Calculated properties

harmonic transition-state theory on RPBE//rev-vdW-DF2 predicts that the formation of 2 NH2* from N2H4* on Mo(110) at a precoverage of 7.1 NH nm⁻² (1.12 nm² cell) (remark: the layer has a lower arrangement that the search missed; the search may have missed a lower arrangement of the layer; any barrier to entering the layer is left out) has a log10 of the reaction probability per collision from the gas (300 °C, if the layer doesn't block it) of -4.7.

r²SCAN+rVV10 gives the ligand transfer F* + GeCl4 → Cl* + GeFCl3, which hands Cl to a top Hf atom (originally bonded to 5 F and 3 O) on m-HfO2(-111) fluorinated to 18.3 F per nm² (1.31 nm² cell) (remark: not checked against measurements; other bonds change too; the product has a lower form; the starting site has a lower form; the surface is metastable, as it has a lower form) a reaction energy (from the separated reactants to the separated products) of 1.36 eV and a desorption energy of the gaseous product of 1.18 eV.

PBE0-D3(BJ)/SMD//B3LYP-D4 predicts that the breaking of the Si-O bond in a cluster model of SiO2, Si(OSiH3)2F-OSiH3, on reaction with HCl in the aqueous phase (3 further explicit waters, etchant at 1 mol/L, its parts already together, associative path) (remark: this method missed its lab check) has a Gibbs energy of the reactant complex relative to the separated reactants (25 °C) of 28.5 kJ/mol, a Gibbs energy of the intermediate relative to the separated reactants (adduct, 25 °C) of 83.0 kJ/mol, a Gibbs energy of the second transition state relative to the separated reactants (Si-O breaks and H transfer, 25 °C) of 97.2 kJ/mol and a Gibbs energy of the product complex relative to the separated reactants (25 °C) of 80.1 kJ/mol.

r²SCAN+rVV10 gives one Sb atom on a free-standing trigonal-prismatic (1H) MoS2 monolayer missing two adjacent S atoms from its upper face (where it lands from below) a Bader charge of Sb of 0.48 e, a Hirshfeld moment of Sb of 1.60 μB, a net spin moment of 1 μB and a shortest Sb-S distance of 2.45 Å.

rev-vdW-DF2 predicts that the reaction 8/3 CoAl(s) + Co(acac)2(g) → 4/3 Al2O3(s) + 11/3 Co(s) + 13/2 C(s) + 7/2 CH4(g) (acac: acetylacetonate) (remark: this method missed its lab check, putting depositions too far uphill) has an electronic reaction energy of -13.44 eV, a reaction free energy with each gas at 1 bar (200 °C) of -14.57 eV, a reaction free energy with each gas at 1 bar (300 °C) of -14.75 eV and a reaction free energy with each gas at 1 bar (400 °C) of -14.92 eV.

HSE06 (partly with r²SCAN force constants) + T-matrix and Boltzmann transport gives N_P in ZB InP (neutral, 1e20 defects/cm³) (remark: the same calculation in r2SCAN missed its lab check) a reduction of the lattice thermal conductivity at 300 K of 35 % and an added thermal resistivity at 300 K of 7.4 m K/kW.

r²SCAN+rVV10 gives the etch step (*O)3Si(OCH3) + HCl(g) → (*O)3SiCl + CH3OH(g) (HCl replacing OCH3) on α-cristobalite SiO2(101) with 4.9 single silanols per nm² (1.63 nm² cell) (remark: not checked against measurements) an adsorption energy before reaction (negative if bound) of -0.50 eV, a reaction energy (from the separated reactants to the separated products) of 0.25 eV, a reaction energy (from the separated reactants to the adsorbed products, before desorption) of -0.08 eV and a desorption energy of the gaseous product of 0.33 eV.

HSE06-D3//r²SCAN+rVV10 gives aniline adsorbed on bare α-Al2O3(0001) (coverage 0.73 per nm², intact) an adsorption energy (negative if bound) of -2.39 eV.

r²SCAN+rVV10 gives a freestanding (111)-oriented nonpolar Pbcn ZrO2 thin film with a thickness of 5 cation layers (indexed on a 5.0 × 5.6 × 5.2 Å cell, with 2 H2O taken up on each face per 48 Å² cell) (remark: not checked against measurements) an energy of the crystal that it was cut from relative to the bulk monoclinic (P21/c) phase of 142.5 meV per cation.

ωB97M(2)//PBE0-D3(BJ) predicts that the gas-phase reaction WCl5(NMe2) → WCl4(NMe2) + Cl has a bond dissociation enthalpy at 298 K of 223.3 kJ/mol.

r²SCAN+rVV10//rev-vdW-DF2 predicts that Ru(Me-amd)(CO)2 adsorbed on Ru(0001) (Me-amd: N,N'-dimethylacetamidinate) (remark: the same calculation in rev-vdW-DF2 missed its lab check) has a formation energy (against Ru(s), CH4(g), NH3(g), H2O(g) and H2(g)) of 5.92 eV.

CCSD(T)//ωB97X-D3(BJ) predicts that the dissociation of As(O)H2 into As(O)H and H in the gas phase (remark: not checked against measurements) has a bond dissociation energy at 0 K of 1.53 eV.

HSE06 on r²SCAN geometries gives an O atom (neighbours Ga at 1.96 Å (which has 3 O), Zn at 1.97 Å (4 O), Ga at 2.03 Å (5 O), In at 2.19 Å (5 O); 2.45 Å from the defect) at an O vacancy (charge +1; the missing O was bonded to 1 In and 2 Ga; nearest metals Ga at 1.8 Å, In at 2.3 Å, Ga at 2.6 Å, Ga at 3.4 Å and Ga at 3.8 Å) in a-InGaZnO (In:Ga:Zn = 2:3:1) (remark: not checked against measurements; a learned potential made the glass; this form is never the stable one in HSE06) an isotropic ¹⁷O hyperfine coupling of -164 MHz, a principal ¹⁷O hyperfine value (smallest in size) of -150 MHz, a principal ¹⁷O hyperfine value (middle in size) of -151 MHz and a principal ¹⁷O hyperfine value (largest in size) of -191 MHz.

RPBE ΔSCF on r²SCAN+rVV10 geometries gives a C atom (bonded to H, N and C; one of 2 alike) of gaseous pyrrole (isolated molecule) a core-level C 1s binding energy (from the vacuum level, calibrated to one measured line) of 290.67 eV and a core-level C 1s binding-energy shift (relative to C bonded to 4 H in gaseous CH4) of -0.17 eV.

HSE06-D3(BJ)//r²SCAN+rVV10 gives the reaction Ru(C6H6)(chd) → Ru(C6H6)* + chd (Ru(C6H6)(chd) = (benzene)(1,3-cyclohexadiene)ruthenium) at a full inhibitor layer of acetic acid (bound by AcOH + NH2* → C2H3O2* + NH3; 4.3 per nm²) on amorphous Si3N4, surface groups: 4.3 NH2/nm² + 4.3 NH/nm² (1.16 nm² cell) (remark: not checked against measurements; its edge-sharing tetrahedra may be unusually reactive; one patch of a glass that a learned potential made; the slab has a lower form) a reaction energy (from the separated reactants to the separated products) of 2.59 eV.

DFT-r2SCAN predicts that a Ga atom (neighbours O at 1.79, 1.82, 1.85 and 1.95 Å; nearest metal Zn at 3.12 Å) in a-InGaZnO4 at a low density of 4.75 g/cm³ (defect-free, quenched sample 4) (remark: not checked against measurements; a learned potential made the glass) has an initial-state Ga 1s binding-energy shift (relative to its element's mean in the defect-free film) of 0.26 eV.

rev-vdW-DF2 predicts that the reaction Cu(dmap)2* + H* → Cu(dmap)* + Hdmap* on Al-terminated θ-CuAl2(001) (Hdmap: 1-dimethylamino-2-propanol, dmap: 1-dimethylamino-2-propoxide) (remark: this method puts whole depositions too far uphill) has a reaction energy (each species adsorbed separately) of 0.03 eV.

DFT-PBEsol gives Al/Ta co-doped tetragonal Hf0.5Zr0.5O2 (P42/nmc) with 6.25% Al and 6.25% Ta on the cation sites (clamped to the polar phase's (001) plane at -2% biaxial strain, in its own lowest orientation, one quasi-random Hf14Zr14Al2Ta2O64 cell) (remark: not checked against measurements; the tetragonal cell is distorted, and is tetragonal only on average) a mean optical permittivity of 5.22.

DFT-r2SCAN predicts that an O atom (neighbours Ga at 1.90 Å (which has 4 O), Ga at 1.90 Å (4 O), Ga at 1.95 Å (3 O); 2.99 Å from the defect) at an O vacancy (charge +1; the missing O was bonded to 2 Ga and 1 Zn; nearest metals Ga at 1.5 Å, Zn at 2.3 Å, Ga at 2.4 Å, Ga at 3.0 Å and Ga at 3.1 Å) in Ga-Zn-O in the amorphous phase (Ga:Zn at. ratio 2:1) (remark: a learned potential made the glass; this form is never the stable one in HSE06) has a net s spin on the atom (in its PAW sphere) of 0.008 electrons and a net p spin on the atom (in its PAW sphere) of 0.050 electrons.

scalar-relativistic LDA predicts that the helium–thallium neutral-atom pair in isolation (lowest electronic state found, relative to the separate atoms) (remark: not checked against measurements; lacks spin-orbit coupling, which matters here) has an interaction energy (1.2 Å apart) of 11.48 eV, an interaction energy (1.3 Å apart) of 7.702 eV, an interaction energy (1.4 Å apart) of 5.200 eV, an interaction energy (1.5 Å apart) of 3.521 eV, an interaction energy (1.6 Å apart) of 2.381 eV and an interaction energy (1.8 Å apart) of 1.065 eV.

r²SCAN+rVV10//rev-vdW-DF2 gives Al(CH3) adlayer on the Rh(111) surface (1.01 nm² cell) (remark: not checked against measurements; the slab's lower magnetic state isn't used) a mean formation energy per adsorbate (9.9 per nm², against Al(s), CH4(g) and H2(g)) of -1.28 eV and a mean formation energy per adsorbate (11.9 per nm², against Al(s), CH4(g) and H2(g)) of -0.75 eV.

HSE06 on r²SCAN geometries predicts that an O atom (bonded to 2 In, 1 Ga and 1 Zn; 2.94 Å from the defect) at an O vacancy (charge 0; the missing O was bonded to 2 In, 1 Ga and 1 Zn; nearest metals Ga at 1.3 Å, In at 2.0 Å, In at 2.4 Å, Zn at 2.5 Å and In at 3.5 Å) in a-InGaZnO (In:Ga:Zn = 4:1:1) (remark: such values missed their lab check; a learned potential made the glass) has a quadrupole coupling C_Q of ¹⁷O of 1.65 MHz.

optB88-vdW//r²SCAN+rVV10 predicts that the reaction BuSH → SBu* + H* (by S-H scission, opening one of the surface's Si-Si bonds; BuSH = butanethiol) on (110)-oriented silicon terminated with one hydrogen per topmost surface atom (1.25 nm² cell) (remark: r2SCAN+rVV10 missed its lab check on barriers) has an activation barrier (from the adsorbed state) of 1.62 eV and a transition-state energy (relative to the separated reactants) of 1.10 eV.

r²SCAN+rVV10 predicts that the reaction Si-F + HBr → Si-Br + HF of one molecule with one Si-F bond in fluorosilicate glass (SiOF) with 7% F (modelled as Si36F8O68) (at one 1.58 Å bond picked as typical, with the attacked Si bonded to F at 1.58, O at 1.60, O at 1.62 and O at 1.62 Å, and the leaving F to 1 Si) (remark: barely checked against measurements; the glass is a bond-switching model; probably about 0.2 eV too low, to judge by coupled cluster on molecules) has a transition-state energy (relative to the free gas and the empty glass) of 1.62 eV and an activation barrier (from the molecule's lowest state beside the bond) of 2.04 eV.